Simulation summary

Within optB88-vdW, MnRh2Sb (space group I4/mmm) is found to have a DOS within ~0.2 eV of EF of 0.397 states/eV per atom, a mean carrier speed at the Fermi energy of 5.039 10⁵ m/s, a spin polarisation in the vicinity of the Fermi level of 6.43 % and a highest spin magnetic moment among all atomic sites of 3.671 μ_B.
Within r²SCAN, VRu5 (space group Cmmm) is found to have a DOS within ~0.2 eV of EF of 1.060 states/eV per atom.
1T-SiTe2 (+1.2% uniaxial strain along [1-100]) was studied in r2SCAN+D3(BJ), where its DOS within ~0.2 eV of EF equals 0.398 states/eV per atom, its mean carrier speed at the Fermi energy equals 4.999 10⁵ m/s, its elastic strain energy equals 0.678 meV/atom and its applied uniaxial stress (σ > 0 for tension) equals 0.664 GPa.
Au2AsSe (space group R-3m) (on the lattice of Au2SbSe) was studied in r2SCAN+SOC, where its DOS within ~0.2 eV of EF equals 0.478 states/eV per atom and its mean carrier speed at the Fermi energy equals 7.435 10⁵ m/s.
Within HSE06, Ge2Si (space group I4/mmm) is found to have a DOS within ~0.2 eV of EF of 0.362 states/eV per atom and a mean carrier speed at the Fermi energy of 13.88 10⁵ m/s.
Within r²SCAN, YCo2Zn (space group Pmma) is found to have a DOS within ~0.2 eV of EF of 0.521 states/eV per atom, a spin polarisation in the vicinity of the Fermi level of -16.58 % and a highest spin magnetic moment among all atomic sites of 1.810 μ_B.
IrAgCu2Al4 (space group P3m1) was studied in PBEsol, where its DOS within ~0.2 eV of EF equals 0.234 states/eV per atom.
YCuZnAl2 (space group I4mm) was studied in WC, where its DOS within ~0.2 eV of EF equals 0.395 states/eV per atom.